DFT results

TaAlCa2O6 (space group P4/mmm), on the lattice of Pb2AlTaO6 / PBE / lowest zone-center optical phonon frequency (negative if imaginary): -66.15 cm^-1 / average ε_∞: 4.570 / n_∞ (orientational average): 2.138 / Δn (n_e − n_o): -0.035
TiVSi4 (space group F222), -1.2% biaxial strain in the (100) plane / PBE / density of electronic states g(E) within roughly 0.2 eV on either side of the Fermi level: 0.316 states/eV per atom / total energy per atom referenced to zero strain: 4.975 meV atom⁻¹ / mean biaxial stress (tension positive): -4.986 GPa